Relaxed structures from a DFT study of Li on Zn's site next to a vacancy of Zn in ZnO (P63mc)

They can include metastable forms, forms that only their symmetry keeps from distorting, and reference structures, such as a clean host or a free molecule. Many lattices were held, and may come from another functional. Learned potentials proposed many of the starting structures, and made any amorphous part.

A supercell with the defect (1 Li, 70 O and 68 Zn atoms, charge -1, net moment 2 μB), relaxed in HSE06:
139
Lattice="0 11.2078 -5.2115 8.0885 -8.4059 -5.2115 -8.0885 -8.4059 -5.2115" pbc="T T T"
O 0.003 -9.349 -13.65
O -0.006 -3.726 -13.65
Zn 0.025 -7.46 -13.057
Zn -1.615 -4.67 -13.036
Zn 1.61 -4.699 -13.035
Zn -3.231 -1.866 -13.031
Zn -0.016 -1.861 -13.02
Zn 3.231 -1.853 -13.007
O -1.617 -10.283 -11.064
O -0.011 -7.48 -11.056
O -1.624 -4.673 -11.05
O -3.242 -1.878 -11.052
O -5.114 0.824 -11.137
O -1.547 0.893 -11.102
O 0.001 -13.083 -11.05
O 1.62 -10.292 -11.048
O -3.24 -7.473 -11.047
O 3.217 -7.494 -11.04
O 1.614 -4.666 -11.038
O -0.007 -1.878 -11.044
O 3.233 -1.851 -11.032
O 1.632 0.949 -11.044
O 4.867 0.941 -11.044
Zn 0.003 -14.969 -10.424
Zn -1.619 -12.152 -10.438
Zn 1.609 -12.15 -10.412
Zn 0.002 -9.345 -10.438
Zn -1.61 -6.541 -10.441
Zn 1.618 -6.546 -10.448
Zn -3.232 -3.738 -10.415
Zn -0.003 -3.734 -10.427
Zn 3.23 -3.731 -10.427
Zn -4.844 -0.978 -10.389
Zn -1.637 -0.878 -10.43
Zn 1.596 -0.919 -10.434
Zn 4.861 -0.925 -10.421
Zn -0.053 1.848 -10.431
Zn 3.246 1.872 -10.43
Zn 6.518 1.861 -10.433
Li -6.558 1.946 -10.346
O -1.629 -12.148 -8.47
O -3.241 -9.348 -8.474
O -0.002 -9.337 -8.468
O 1.614 -6.542 -8.452
O 4.857 -6.545 -8.486
O 1.612 -12.137 -8.436
O 3.236 -9.351 -8.44
O -4.857 -6.549 -8.448
O -1.619 -6.543 -8.449
O -6.465 -3.744 -8.437
O -3.24 -3.744 -8.434
O -0.005 -3.746 -8.442
O 3.231 -3.739 -8.44
O 6.479 -3.743 -8.438
O -4.854 -0.945 -8.436
O -1.62 -0.948 -8.445
O 1.616 -0.936 -8.449
O 4.853 -0.934 -8.438
O -6.489 1.878 -8.425
O 0.008 1.873 -8.446
O 3.239 1.872 -8.445
O 6.464 1.87 -8.444
O -4.86 4.694 -8.417
O -1.608 4.688 -8.425
O 1.618 4.67 -8.446
O 4.849 4.67 -8.449
O -3.25 1.886 -8.279
Zn -4.851 -10.264 -7.878
Zn -3.237 -7.5 -7.91
Zn -4.864 0.978 -7.875
Zn -1.658 0.953 -7.879
Zn -1.619 -10.279 -7.783
Zn 1.605 -10.264 -7.807
Zn 4.864 -10.265 -7.811
Zn 0.006 -7.484 -7.827
Zn 3.245 -7.471 -7.848
Zn -4.856 -4.682 -7.808
Zn -1.619 -4.673 -7.818
Zn 1.615 -4.679 -7.827
Zn 4.854 -4.688 -7.849
Zn -6.471 -1.868 -7.813
Zn -3.232 -1.86 -7.809
Zn -0.007 -1.867 -7.835
Zn 3.231 -1.871 -7.832
Zn 6.477 -1.872 -7.832
Zn 1.612 0.937 -7.837
Zn 4.857 0.939 -7.824
Zn -3.241 3.717 -7.825
Zn 0.002 3.723 -7.808
Zn 3.237 3.736 -7.816
Zn 1.619 6.538 -7.818
Zn -1.608 6.555 -7.792
O 3.244 -7.469 -5.858
O 6.463 -7.472 -5.853
O -3.236 -7.219 -5.921
O 4.85 -4.678 -5.862
O -0.001 -1.879 -5.854
O 1.622 0.934 -5.856
O -6.489 -7.468 -5.836
O 0.014 -7.469 -5.844
O -4.847 -4.685 -5.825
O -1.616 -4.676 -5.833
O 1.613 -4.678 -5.842
O -3.234 -1.884 -5.829
O 3.231 -1.876 -5.849
O -1.598 0.916 -5.844
O 0.005 3.733 -5.832
O 3.237 3.735 -5.835
O -3.233 3.766 -5.812
O -1.604 6.546 -5.82
O 1.621 6.526 -5.839
O 0.019 9.344 -5.835
Zn 4.857 -0.947 -5.25
Zn -3.236 1.861 -5.295
Zn -4.972 -6.542 -5.152
Zn -1.526 -6.516 -5.158
Zn 1.637 -6.549 -5.216
Zn 4.859 -6.542 -5.219
Zn -3.236 -3.74 -5.194
Zn 0.009 -3.727 -5.205
Zn 3.238 -3.748 -5.233
Zn -4.854 -0.936 -5.213
Zn -1.614 -0.933 -5.217
Zn 1.608 -0.931 -5.237
Zn -0.005 1.855 -5.219
Zn 3.224 1.865 -5.219
Zn -1.612 4.675 -5.209
Zn 1.615 4.664 -5.204
Zn 0.021 7.517 -5.211
O 3.237 -3.739 -3.251
O 1.621 -0.932 -3.269
O -3.231 -3.734 -3.219
O 0.008 -3.73 -3.233
O -1.607 -0.941 -3.237
O 0.008 1.86 -3.24
Zn 0.02 -1.854 -2.562
Zn -1.621 0.932 -2.627
Zn 1.608 0.911 -2.562
Zn 0.004 3.719 -2.603
